First-principles data

r²SCAN+rVV10 predicts that tetragonal intermetallic La<sub>4</sub>Cu<sub>3</sub>Bi<sub>8</sub> (#115) has an enthalpy of formation of -0.70 eV/atom.
r²SCAN+U+rVV10 shifted to the HSE06 gap gives NaW6CCl18 (P1) a refractive index at 589 nm for light polarized at 28° to a of 2.21, a refractive index n at 54° from [010] (λ = 589 nm) of 2.30 and a refractive index n for 589 nm light polarised at 22° to the c axis of 2.44.
r²SCAN gives Y5Fe2Ag2 (Cmce) a volume per atom of 24.4 Å^3/atom.
r²SCAN+rVV10 gives triclinic CuH<sub>2</sub>C<sub>10</sub>O<sub>4</sub>F<sub>12</sub> (#2) a total magnetic moment per atom of 0.03 μB per atom.
r²SCAN gives TaNiAs2 (Pnma) a calculated energy gap of 0.00 eV.
r²SCAN gives tetragonal hafnium cobalt phosphide HfCo<sub>2</sub>P<sub>2</sub> (#139) an enthalpy of formation of -0.84 eV/atom.
r²SCAN gives monoclinic intermetallic Ba<sub>2</sub>AgAu<sub>2</sub> (#12) a number of electrons in occupied 5p states per Ba atom of 6.0, an occupied Ba 5p band center relative to the Fermi level of -14.23 eV, a number of electrons in occupied 4d states per Ag atom of 9.9, an occupied Ag 4d band center relative to the Fermi level of -5.00 eV, a number of electrons in occupied 5d states per Au atom of 9.8 and an occupied Au 5d band center relative to the Fermi level of -4.47 eV.
r²SCAN gives tetragonal zirconium iridium phosphide ZrIr<sub>5</sub>P (#123) an unscreened Drude ħω_p of 5.02 eV, a lowest unscreened intraband plasma energy over electric-field directions of 4.74 eV, a solar absorptance of an opaque sample of 42 %, a visible light transmittance of a 10 nm film of 25 %, a hyperbolic window width of 0.00 eV and a mean imaginary dielectric constant ε₂ due to interband transitions at wavelengths of 800 to 2500 nm of 41.
r²SCAN predicts that monoclinic cerium thorium phosphide Ce<sub>5</sub>ThP<sub>6</sub> (#12) has an electronic density of states N(E<sub>F</sub>) with SO coupling of 0.67 per eV per atom.
r²SCAN+rVV10 gives orthorhombic strontium indium aluminum telluride Sr<sub>2</sub>InAlTe<sub>5</sub> (#36) a calculated smallest direct gap including spin–orbit coupling (SOC) of 0.93 eV.
r²SCAN gives tetragonal intermetallic Au<sub>2</sub>PdAl (#123) a resistivity × MFP, worst axis of 10.8 ×10⁻¹⁶ Ω m².
HSE predicts that monoclinic strontium cerium platinum oxide Sr<sub>2</sub>CePtO<sub>6</sub> (#12) has a calculated energy gap of 3.18 eV.